First-principles data

We ran HSE06@PBE on PbSbAsO₆ (#163) ((0001)-plane biaxial strain: -1.2%) and found that its calculated smallest valence-to-conduction band gap at the same k-point is 3.791 eV. When Hg-1223 (HgBa₂Ca₂Cu₃O₈) ((001)-plane biaxial strain: +1%) is calculated with GGA-PBE, the relative change in the (001) interplanar spacing is -0.468 %. We ran r2SCAN meta-GGA on RuPd₂NiSi₄ (#6) (under uniaxial strain of +2.4% in the [100] direction) and found that its DOS within ~0.2 eV of E_F is 0.211 states/eV per atom. We ran GGA-PBEsol on BaFe₂P₂I₂ (#71) (ferromagnetic (100) planes stacked antiferromagnetically) and found that its net magnetization is 0.0 μB per atom. We ran EAM (force field) on Ti₂CoCu (#123) and found that its compression modulus is 122 GPa. When Ge₃Si₃N₈ (#174) ((0001)-plane biaxial strain: +0.5%) is calculated with HSE06@PBE, the calculated energy band gap is 4.4 eV. Experimentally, Al2O3 (amorphous) has an electronic permittivity of 3.2. Experimentally, Al2O3 (phase not stated) has a refractive index of 1.77 (approximate). When Al2O3 (C2/c) is calculated with GGA-PBEsol, the lowest ω_opt(Γ) (< 0 if imaginary) is 189.7 cm^-1, the ⟨ε_∞⟩ is 2.721 and the mean long-wavelength refractive index is 1.650. When GeSn2N4 (P21/m) is calculated with GGA-PBEsol, the calculated smallest valence-to-conduction band gap at the same k-point is 0.337 eV. We ran r2SCAN meta-GGA on Ga₂AsBi (#115) (under 0.5 GPa) and found that its V/N is 22 Å3/atom. When carbon dioxide (#194) is calculated with DFT-LDA, the average electron effective mass is 1.36 m_0. Experimentally, TeO2 (P43212) has a = 4.81, c = 7.613 Å (paratellurite, tetragonal) and a density of 5.99 g/cm³ (paratellurite, 298 K). When TeO2 (P43212) is calculated with GGA-PBEsol, the lattice constant a is 4.821 Å, the unit cell dimension c is 7.446 Å, the mass per unit volume is 6.126 g/cm³ and the avg. NN distance r_NN is 1.918 Å. When ZrHfO₄ (#115) is calculated with GGA-PBE, the formation enthalpy is -3.4 eV/atom. When Al₆P₂As₃Sb (#8) (+1.6% [001] uniaxial strain, lateral dimensions fixed) is calculated with HSE06 hybrid DFT, the calculated smallest valence-to-conduction band gap at the same k-point is 2.058 eV. We ran r2SCAN meta-GGA on AuCu3-type ScGa₃ and found that its lowest ω_opt(Γ) (< 0 if imaginary) is 127.3 cm^-1. When zirconium orthogermanate (#115) is calculated with DFT-LDA, the calculated smallest valence-to-conduction band gap at the same k-point is 0.934 eV. When GeSi₃O₈ (#81) is calculated with GGA-PBEsol, the V/N is 15 Å3/atom. When ZnAl2ZrN4 (Pm) is calculated with GGA-PBEsol, the mass per unit volume is 4.635 g/cm³, the avg. NN distance r_NN is 1.924 Å, the lattice constant a is 5.299 Å, the b lattice parameter is 3.278 Å, the unit cell dimension c is 5.499 Å and the conventional unit-cell parameter β is 90.50 deg. We ran GGA-PBEsol on RbKMg₂F₆ (#123) ((001)-plane biaxial strain: -1.6%) and found that its V/N is 13 Å3/atom. We ran GGA-PBE on CrMoN₂ (#164) ((112̄0)-plane biaxial strain: -0.75%) (remark: doubtful) and found that its relative change in the (112̄0) interplanar spacing is 0.515 %. When NbSSe (#160) ((0001)-plane biaxial strain: -1.6%) is calculated with PBE+D3(BJ), the V/N is 19 Å3/atom. We ran revPBE+D3(BJ) on Au₄GaSn (#146) and found that its DOS within ~0.2 eV of E_F is 0.297 states/eV per atom. We ran GLLB-SC on Sr₂ZrTiO₆ (#225) ((111)-plane biaxial strain: +2%) and found that its orientationally averaged effective hole mass (harmonic average) is 1.568 m_0. When a freestanding sheet of carbon (isotropic in-plane strain of +1.6%) is calculated with SCAN (remark: without LO-TO splitting), the top zone-centre optical mode is 1495 cm^-1. We ran r2SCAN meta-GGA on a sheet of Ti3Se5S and found that its DOS within ~0.2 eV of E_F is 0.176 states/eV per atom.